DFT results

BiSbS₂Br₂ in #2
functional: HSE06+D3(BJ)
calculated band gap: 2.07 eV

Pt₂Cu₃Ag in #156
functional: SCAN
calculated band gap: 0.00 eV

SnSi₃ in #160
functional: r2SCAN
calculated band gap: 0.34 eV

LuGaF6 in R-3
functional: r²SCAN+D3(BJ)-ATM
calculated band gap: 6.76 eV

BiSb₃ in #166
functional: optB86b-vdW
calculated band gap: 0.00 eV

IrCrTa₂ in #123
functional: r²SCAN+SOC
calculated band gap: 0.00 eV

BiTi₂ in #139, +3% equibiaxial strain in (100)
functional: HISS
calculated band gap: 0.00 eV

IrV in #51, with the lattice vectors of CrIr
functional: HSE06
calculated band gap: 0.00 eV

2H-WS2 in P63/mmc, +6.75% shear strain between [0001] and [1-100]
functional: rev-vdW-DF2
calculated band gap: 0.95 eV
observed: unstrained WS2 (P63/mmc): band gap = 1.4 eV (bulk, indirect)

Y₂NBi in #129, -1% equibiaxial strain in (110)
functional: r²SCAN+SOC
calculated band gap: 0.00 eV

ZnNa₂O₂ in #72
functional: DD-RSH-CAM
calculated band gap: 5.11 eV

InZrY in #107
functional: r²SCAN+SOC
calculated band gap: 0.00 eV

zinc-blende BeSe in F-43m
functional: DD-r²SCANH
calculated band gap: 3.99 eV
observed: band gap = 4.3 eV (adamantine, 300 K)

ZnMg₂O₃ in #139, uniaxial ε_[110] = +2.4%, ε⊥ = 0
functional: GW (G0W0@r²SCAN)
calculated band gap: 4.64 eV

Sn₅PbSe₆ in #12, strained +1.2% in shear between [001] and [010]
functional: HISS
calculated band gap: 0.00 eV

WTa₂SiC₄ in #156, -0.8% equibiaxial strain in (0001)
functional: PBEsol
calculated band gap: 0.00 eV